Computed values

DFT (PBE) run on FeCoPt [I4mm] finished: net spin moment = 1.6 Bohr magnetons per atom